Simulation summary

## Al3NPSb (P3m1), +3% uniaxial strain along [11-20]
TPSS results
average DOS within approximately ±0.2 eV of the Fermi level: 0.237 states/eV per atom
energy relative to the unstrained structure: 3.715 meV/atom
uniaxial stress (+ tensile, − compressive): 2.126 GPa